DFT results

At the PET-OMat-S (machine-learned potential) level, Al5 Co2 Ga1 Ti4 [I4/mmm, #139] shows a volume of 14.6 Å³/atom.